3C-SiC (001) contacted by ScNiSi; DFT-r2SCAN; interface energy: 2.14 J/m²